Crystal; Symmetry; Functional; Result
Li2MnGeSe4; Pmn21; DFT-r2SCAN; "m*_h,∥c 1.5 m0; hole effective mass along the b axis 2.5 m0; hole effective mass along [100] 3.3 m0"
orthorhombic CoIr4Ru; No. 36; DFT-r2SCAN; ΔH_f 0.02 eV/atom
tetragonal Hf8Pd3Zn; No. 123; DFT-r2SCAN; ΔH_f -0.44 eV/atom
Ti2PdCu2; P4/nmm; DFT-r2SCAN; "CIELAB lightness 77; a* value -1; b* 8; C* 8"
rhombohedral Li3Pa3Se8; No. 166; r2SCAN+rVV10; N(E_F) including spin-orbit coupling 0.65 per eV per atom
orthorhombic CuHfSeTe2Tl; No. 63; r2SCAN+rVV10; cell volume per atom 25.9 Å3/atom
C3H9N9O2; P21; r2SCAN+rVV10; "elastic constant C11 22.4 GPa; elastic constant C12 13.1 GPa; elastic constant C13 11.8 GPa; elastic constant C22 38.1 GPa; elastic constant C23 27.6 GPa; elastic constant C33 51.7 GPa"
monoclinic CuInZn2; No. 11; DFT-r2SCAN; cell volume per atom 16.3 Å3/atom
monoclinic Br6Cu2HgK2; No. 12; r2SCAN+rVV10 shifted to the HSE06 gap; "refractive index n_b at 589 nm 2.38; index of refraction at 589 nm almost perpendicular to the ab-plane 2.43; real part of the refractive index at 589 nm with the electric field 5° off the a axis 2.56"
RbC4N5; P21/c; DFT-r2SCAN; "K/μ 2.27; longitudinal sound velocity v_L 3.25 km s⁻¹; shear-wave speed c_s 1.71 km s⁻¹; average sound velocity 1.92 km s⁻¹; T_D 221 K; minimal lattice thermal conductivity (k_min) 0.56 W/m-K"
orthorhombic AlAu2Ba; No. 62; DFT-r2SCAN; "ε_2^inter(3 eV) 6.8; ε_2^inter(5 eV) 5.3"
MgGeAs2; I-42d; r2SCAN shifted to the HSE06 gap; "refractive index for 589 nm light polarised normal to the c axis 3.84; refractive index for 589 nm light polarised parallel to the c-axis 4.02"